Simulation summary

monoclinic SrCa2ScSe4 [P2/m] | r²SCAN+rVV10 | field gradient Vzz (Sr) -1.16 ×10²¹ V/m² | field gradient's asymmetry (Sr) 0.30 | quadrupole coupling size (Sr) 8.54 MHz | highest NQR line (Sr) 1.41 MHz | field gradient Vzz (Sc) -0.32 ×10²¹ V/m² | field gradient's asymmetry (Sc) 0.46
orthorhombic CaB4Se7 [Pmn21] | r²SCAN | field gradient Vzz (Ca) -1.29 ×10²¹ V/m² | field gradient's asymmetry (Ca) 0.66 | quadrupole coupling size (Ca) 1.27 MHz | highest NQR line (Ca) 0.260 MHz
monoclinic CaZrCl6 [C2/m] | r²SCAN+rVV10 | field gradient Vzz (Ca) -1.49 ×10²¹ V/m² | field gradient's asymmetry (Ca) 0.08 | quadrupole coupling size (Ca) 1.47 MHz | highest NQR line (Ca) 0.315 MHz | field gradient Vzz (Zr) -1.16 ×10²¹ V/m² | field gradient's asymmetry (Zr) 0.20
rhombohedral RbCd(NO2)3 [R3] | r²SCAN | field gradient Vzz (N) -10.9 ×10²¹ V/m² | field gradient's asymmetry (N) 0.32 | quadrupole coupling size (N) 5.38 MHz | highest NQR line (N) 4.46 MHz
tetragonal CuGa2Te4 [P-42m] | r²SCAN+rVV10 | field gradient Vzz (Cu) -0.67 ×10²¹ V/m² | field gradient's asymmetry (Cu) 0.00 | quadrupole coupling size (Cu) 3.54 MHz | highest NQR line (Cu) 1.77 MHz | field gradient Vzz (Ga) -0.86 ×10²¹ V/m² | field gradient's asymmetry (Ga) 0.10
alluaudite NaMnFe2(PO4)3 | r²SCAN+U | field gradient Vzz (Na) 1.72 ×10²¹ V/m² | field gradient's asymmetry (Na) 0.25 | quadrupole coupling size (Na) 4.33 MHz | highest NQR line (Na) 2.19 MHz | field gradient Vzz (Mn) -2.95 ×10²¹ V/m² | field gradient's asymmetry (Mn) 0.82
Y2C electride [R-3m] | r²SCAN+rVV10 | field gradient Vzz (Y) -1.41 ×10²¹ V/m² | field gradient's asymmetry (Y) 0.00 | field gradient Vzz (C) 0.77 ×10²¹ V/m² | field gradient's asymmetry (C) 0.00
Co2Ni3 [I4/mmm] | r²SCAN | field gradient Vzz (Co) -2.24 ×10²¹ V/m² | field gradient's asymmetry (Co) 0.00 | quadrupole coupling size (Co) 22.8 MHz | highest NQR line (Co) 4.88 MHz
triclinic Ni16GeP5 [P-1] | r²SCAN | field gradient Vzz (Ge) 6.10 ×10²¹ V/m² | field gradient's asymmetry (Ge) 0.37 | quadrupole coupling size (Ge) 28.9 MHz | highest NQR line (Ge) 4.76 MHz
monoclinic Ba2Ce3O8 [C2/m] | r²SCAN | field gradient Vzz (Ba) -5.00 ×10²¹ V/m² | field gradient's asymmetry (Ba) 0.18 | quadrupole coupling size (Ba) 28.5 MHz | highest NQR line (Ba) 14.3 MHz
monoclinic K3Ba2NpS6 [C2/m] | r²SCAN+rVV10 | field gradient Vzz (Ba) 7.55 ×10²¹ V/m² | field gradient's asymmetry (Ba) 0.00 | quadrupole coupling size (Ba) 43.1 MHz | highest NQR line (Ba) 21.6 MHz
hexagonal ScHf3Ti2 [P-62m] | r²SCAN | field gradient Vzz (Sc) 2.64 ×10²¹ V/m² | field gradient's asymmetry (Sc) 0.00 | quadrupole coupling size (Sc) 14.0 MHz | highest NQR line (Sc) 3.01 MHz | field gradient Vzz (Hf) 11.9 ×10²¹ V/m² | field gradient's asymmetry (Hf) 0.51